First-principles data

Formula & System & Method & Remark & Result \\
\hline
interstitial H in the GeO$_{2}$/Ge(111) interface region & 2.9 Å into Ge from interface 1, 1 Ge bonds at q = +1, 1 Ge bonds at q = -1 & TASK & one site in one model; one charge is only metastable; its depth differs with its charge; the same calculation in HSE06 missed its lab check & trap energy E$_{T}$ − E$_{V}$ for the +1/0 transition, referenced to the Ge valence band -0.17 eV \\
interstitial H near the interface of pseudomorphic Ge on Si(001) & 7.3 Å into Ge from interface 1, 2 Ge bonds at q = +1, 1 Ge bonds at q = -1 & TASK & one site in one model; one charge is only metastable; the same calculation in HSE06 missed its lab check & trap energy E$_{T}$ − E$_{V}$ for the +1/-1 transition, referenced to the Ge valence band -0.03 eV \\